DFT results

Calculations on orthorhombic Sr₂NbO₄ (space group Pbam) with r²SCAN+rVV10 (remark: the magnetic order is undecided) yield a net magnetization of 0.14 Bohr magnetons per atom.